Simulation summary

1. Al$_3$Ti (No. 139), He bound to the Al vacancy, the lowest of the inequivalent Al sites: PBEsol on rescaled r²SCAN geometries (remark: not checked against measurements) log₁₀ c$_v$ for 50% He trapping at 100 °C (c$_v$ in vacancies per host atom) -33.0, log₁₀ c$_v$ for 50% He trapping at 400 °C (c$_v$ in vacancies per host atom) -18.7, log₁₀ c$_v$ for 50% He trapping at 800 °C (c$_v$ in vacancies per host atom) -12.1